DFT results

We ran PBEsol ΔSCF on r2SCAN+rVV10 geometries on an N atom (bonded to 2 C and Hf, and to Si of the surface) of intact adsorbed Hf(NMe2)4 on amorphous Si3N4 bearing 4.3 NH2 groups and 4.3 NH groups per square nanometer (0.86 nm⁻² coverage) (remark: its lab check passed, but had no case like this; one small patch, and a learned potential made the glass; the surface is metastable, as it has a lower form; a bond of the surface opens) and found that its N 1s binding energy (referenced to the vacuum level of the adsorbate-free surface, calibrated to one measured line) is 403.64 eV and its XPS chemical shift of N 1s from the substrate component is 2.47 eV.

We ran HSE06 ΔSCF on r2SCAN+rVV10 geometries on an N atom (in a molecule with no bond to the surface; bonded to 2 C and Hf; accepting an H bond from O; one of 3 alike) of intact adsorbed HfCp(NMe2)3 on (101)-oriented α-cristobalite SiO2 with a single-silanol surface concentration of 4.9 × 10¹⁴ cm⁻² (0.61 nm⁻² coverage) (remark: its lab check passed, but had no case like this) and found that its N 1s binding energy (referenced to the vacuum level of the adsorbate-free surface, calibrated to one measured line) is 403.66 eV.